Pd3PtNi4Ge2Ti2 (space group I4mm) was studied in MACE-MPA-0 (machine-learned potential) (remark: doubtful: the cell and its end members may not have kept one structure), where its energy of mixing ΔE_mix (reference states: Pd2Ni2GeTi and Pt2Ni2GeTi, both in space group P4mm) equals -20.30 meV per atom.
Within GGA-PBEsol, PdPtNi2GeTi (space group P4mm) is found to have an energy of mixing ΔE_mix (reference states: Pd2Ni2GeTi and Pt2Ni2GeTi, both in space group P4mm) of 24.56 meV per atom.